Calculated properties

compound; case; method; result
an intermediate of the gas-phase ligand exchange Rh(EtCp)(chd) + AlH3 → RhH(chd) + AlH2(EtCp); "singlet, with both the old and the new bonds; chd: 1,3-cyclohexadiene"; ωB97X-D3(BJ); "d(Rh–C) for the bond broken by the reaction 2.51 angstrom; Mayer bond order of the Rh–C bond broken in the reaction 0.46; d(Al–H) for the bond broken by the reaction 1.78 angstrom; Mayer bond order of the Al–H bond broken in the reaction 0.52; Rh-H internuclear distance for the bond formed in going from reactants to products 1.72 angstrom; rhodium-hydrogen bond order from Mayer analysis for the bond that the reaction forms 0.42"
gas-phase protolysis Rh(EtCp)(chd) + CH3OH → Rh(CH3O)(chd) + EtCpH; EtCpH: 1-ethylcyclopentadiene, chd: 1,3-cyclohexadiene; ωB97X-D3(BJ); "internuclear separation of the reacting Rh–C bond in the first reactant 2.21 angstrom; Rh–C Mayer bond order in the first reactant (reacting bond) 1.84; atomic charge of Rh in the first reactant from Hirshfeld population analysis 0.33 e; second reactant's reacting H–O bond length 0.96 angstrom; Mayer bond order of the reacting H-O bond in the second reactant 0.98"
reactant complex of the gas-phase protolysis Rh(EtCp)(chd) + HCOOH → Rh(HCOO)(chd) + EtCpH; "singlet; EtCpH: 1-ethylcyclopentadiene, chd: 1,3-cyclohexadiene"; ωB97X-D3(BJ); "d(Rh–C) for the bond broken by the reaction 2.20 angstrom; Mayer bond order of the Rh–C bond broken in the reaction 1.88; d(H–O) for the bond broken by the reaction 0.99 angstrom; Mayer bond order of the H–O bond broken in the reaction 0.89; Rh-O internuclear distance for the bond formed in going from reactants to products 3.50 angstrom; rhodium-oxygen bond order from Mayer analysis for the bond that the reaction forms 0.00"
product complex of the gas-phase protolysis Rh(MeCp)(chd) + HBr → Rh(chd)Br + MeCpH; "singlet; MeCpH: 1-methylcyclopentadiene, chd: 1,3-cyclohexadiene"; ωB97X-D3(BJ); "d(Rh–C) for the bond broken by the reaction 2.14 angstrom; Mayer bond order of the Rh–C bond broken in the reaction 2.02; d(H–Br) for the bond broken by the reaction 2.59 angstrom; Mayer bond order of the H–Br bond broken in the reaction 0.00; Rh-Br internuclear distance for the bond formed in going from reactants to products 2.53 angstrom; rhodium-bromine bond order from Mayer analysis for the bond that the reaction forms 0.71"